{"compound": "an extra C atom in amorphous Mo2C", "system": "in one cell, at the most stable site, with nearby atoms Mo 1.99, Mo 2.02, Mo 2.10, Mo 2.13, Mo 2.16 Å away", "method": "r²SCAN", "remark": "a learned potential made the glass", "vibrational frequency of C in the fixed host (lowest of three modes) [cm⁻¹]": 502, "vibrational frequency of C in the fixed host (middle of three modes) [cm⁻¹]": 656, "vibrational frequency of C in the fixed host (highest of three modes) [cm⁻¹]": 746}